Calculations on neutral boron in an interstitial position in Mg$_{4}$Pt$_{5}$Cu (P4/mmm, No. 123) (40-atom supercell, referenced to the pure elements) with PET-OMAD-S (machine-learned potential) yield a defect formation energy of 0.90 eV.

With MS0, we obtain for a neutral scandium vacancy (next to 1 As and 5 S) in Sc$_{4}$AsS$_{3}$ (I4/mmm, No. 139) (32-atom supercell, referenced to the pure elements) (remark: doubtful: it includes the strain energy of another functional's geometry) a defect formation energy of 0.94 eV.

Calculations on a neutral gold vacancy (site 1 of 4) in Au$_{4}$Ga$_{3}$Sn$_{3}$ (P3m1, No. 156) (40-atom supercell, referenced to the pure elements) with DFT-PBEsol (remark: doubtful) yield a defect formation energy of 0.59 eV.

With DFT-PBEsol, we obtain for neutral copper in an interstitial position in Pb$_{7}$S$_{5}$SeTe (Cm, No. 8) (42-atom supercell, referenced to the pure elements) (remark: doubtful: it relaxed to a cell whose proportions differ from the given one's by over 8%) a defect formation energy of 0.96 eV.